Calculated properties

Task: estimate the r2SCAN meta-GGA result for KNaLiAs [P63mc].
Answer: net magnetic moment μ 0.00 μB/atom